CCSD(T)//ωB97X-D3(BJ) run on gas-phase dipolar dissociation e⁻ + Ti(OH) → Ti⁺ + OH⁻ + e⁻ (remark: not checked against measurements; a ground state's spin is unsure) finished: reaction threshold energy from thermochemistry at 0 K = 9.67 eV
ωB97M-V//r²SCAN+rVV10 run on MgCl2(10-14), reaction Mg(CH3CN)2* + 2 Cl* → Mg vacancy + MgCl2(CH3CN)2(g) at a top Mg atom (originally bonded to 5 Cl), 1.56 nm² cell (remark: not checked against measurements; a state may be metastable) finished: energy cost of releasing the etch product from the surface into the gas phase = 3.08 eV
HISS run on β-trisilicon tetranitride in P63/m, S-on-N substitution, on the N site with 3 Si neighbours at a mean 1.73 Å, net spin 1 μB at charge 0 and 0 μB at charge -1 (remark: one charge is never the lowest (negative U)) finished: ΔQ in the one-dimensional configuration coordinate diagram (0/-1) = 2.22 amu^½ Å, largest atomic displacement between the 0 and -1 charge states = 0.39 Å
HISS run on N on O's site in amorphous In-Ga-Zn oxide (In:Ga:Zn = 4:2:3), at an O site originally bonded to Ga at 1.85 Å, In at 2.09 Å, In at 2.14 Å, Fermi level at the conduction band minimum, against ½N2 and ½O2 (remark: a learned potential made the glass; not checked against measurements, and a related check on crystals missed; one site in one model; includes a lasting rearrangement of the glass) finished: E_f (q = -1) = 4.19 eV